DFT-PBEsol gives CsKS (P4/nmm) a low-frequency dielectric constant of 11.0. DFT-r2SCAN predicts that In7AlN4P4 (No. 156) has a ρ of 5.345 g/cm³, a mean nearest-neighbour (NN) spacing of 2.280 Å, a unit cell dimension a of 3.799 Å and a c-axis lattice parameter of 25.12 Å. DFT-PBEsol gives CsNaZn2P2 (No. 164) (remark: doubtful) an ε∞ (isotropic average) of 9.142, an orientation-averaged phonon thermal conductivity at 300 K of 2.869 W/m-K, a basal-plane (⊥ c) lattice thermal conductivity at T = 300 K of 3.918 W/m-K, a c-axis component of the lattice thermal conductivity tensor at 300 K of 0.770 W/m-K, an isotopically pure lattice thermal conductivity κ_pure at 300 K, averaged over x, y and z of 2.933 W/m-K and a long-wavelength index of refraction (isotropic average) of 3.023. HSEsol gives Ti2MoGe2Si4 (C222) a N(E) within ~0.2 eV of EF of 0.223 states/eV per atom. DFT-PBEsol gives Cd2Hg2ZnTe5 (R3m) a polycrystalline shear modulus in the Voigt-Reuss-Hill approximation of 15.06 GPa, a Hill Young's modulus EH of 40.44 GPa, a C11 of 65.94 GPa, a C12 of 32.44 GPa, a C13 of 28.73 GPa and a C33 of 72.78 GPa. HISS predicts that CaMgTi4O8 (No. 38) (remark: doubtful: the run may have ended in a false, metastable or unconverged electronic or spin state) has an enthalpy of mixing ΔH_mix from the Cmcm end members CaTi2O4 and MgTi2O4 of -3.899 meV per atom. DD-r²SCANH gives RbZnCdBO3Cl2 (No. 146) a theoretical E_gap of 7.28 eV. PET-OMAD-S (machine-learned potential) predicts that W3Al (Pm-3n) has a polycrystalline shear modulus in the Voigt-Reuss-Hill approximation of 128.9 GPa, a Hill Young's modulus EH of 329.4 GPa, a C11 of 483.0 GPa, a C12 of 129.4 GPa, a C44 of 104.1 GPa and a Poisson's ratio (Voigt–Reuss–Hill average) of 0.278. DFT-PBEsol gives SrBi2O6 (No. 162) (+3% biaxial strain in the (10-10) plane) a frequency of the lowest Γ-point optical mode (negative values denote imaginary frequencies) of 83.23 cm-1. DFT-PBEsol gives CsKYInCl6 (No. 146) a bulk modulus B0 of 16 GPa. r²SCAN+D3(BJ) gives RbK2ScCl6 (No. 148) (+1% uniaxial strain along [11-20]) a frequency of the lowest Γ-point optical mode (negative values denote imaginary frequencies) of 59.88 cm-1, an ε∞ (isotropic average) of 2.483 and a long-wavelength index of refraction (isotropic average) of 1.576. DFT-PBEsol predicts that ZnSnSb2 (I-42d) (+3.6% biaxial strain in the (001) plane, other dimensions held) has an energy difference ΔE with respect to the unstrained lattice of 23.98 meV per atom and an average in-plane stress (tensile positive) of 3.185 GPa. BLYP gives Ba2Ag3In (Cm) (remark: doubtful: it includes the strain energy of another functional's geometry) a formation energy from the elements of -0.39 eV/atom. DFT-PBEsol predicts that Sn3Ge8Pb (No. 156) (-2.25% biaxial strain in the (11-20) plane, other dimensions held) (remark: without LO-TO splitting) has a highest Γ-point phonon frequency of 266 cm-1. In experiments on unstrained CoSi2 (Fm-3m), the resistivity is 24 μΩ cm. DFT-PBEsol gives CaF2-type cobalt disilicide (+2% biaxial strain in the (001) plane) an electrical resistivity at 300 K of 10.0 micro-ohm cm. DFT-r2SCAN predicts that SnGe4C (No. 119) (at 2 GPa) has a unit cell dimension a of 3.813 Å, a c-axis lattice parameter of 16.61 Å, a ρ of 5.794 g/cm³, a mean nearest-neighbour (NN) spacing of 2.304 Å, a shortest bond length from Sn to its first coordination sphere of 2.539 Å and a longest center-to-vertex distance in the Sn coordination polyhedron of 2.539 Å. In experiments on unstrained In2O3 (Ia-3), the electronic permittivity is 4.08 (single crystal) and the refractive index is 2.1. DFT-PBEsol predicts that bixbyite indium oxide (No. 206) (+1.5% biaxial strain in the (111) plane) (remark: doubtful) has an ε∞ (isotropic average) of 4.999 and a long-wavelength index of refraction (isotropic average) of 2.236. PET-OMat-S (machine-learned potential) gives HfTiCu (I4mm) a bulk modulus B0 of 115 GPa. DFT-PBEsol predicts that wurtzite ZnO (P63mc) has a frequency of the lowest Γ-point optical mode (negative values denote imaginary frequencies) of 88.53 cm-1. DFT-PBEsol gives Mg2Sn4Te2SSe3 (No. 8) a ρ of 5.628 g/cm³, a mean nearest-neighbour (NN) spacing of 2.856 Å, a unit cell dimension a of 21.71 Å, a b lattice parameter of 4.162 Å, a c-axis lattice parameter of 7.257 Å and a β angle of the conventional unit cell of 109.5 °. r²SCAN+rVV10 predicts that GeSSe (No. 164) has a frequency of the lowest Γ-point optical mode (negative values denote imaginary frequencies) of 26.31 cm-1. DFT-r2SCAN predicts that TaAu (P4/nmm) has a frequency of the lowest Γ-point optical mode (negative values denote imaginary frequencies) of 47.13 cm-1. HISS gives molybdenum monocarbide (MoC) (No. 63) a mean atomic volume of 10.9 Å³/atom. DFT-r2SCAN gives MgCuO2 (No. 67) a unit cell dimension a of 6.026 Å, a b lattice parameter of 8.223 Å, a c-axis lattice parameter of 3.024 Å, a ρ of 5.313 g/cm³, a mean nearest-neighbour (NN) spacing of 2.005 Å and a shortest bond length from Cu to its first coordination sphere of 1.946 Å.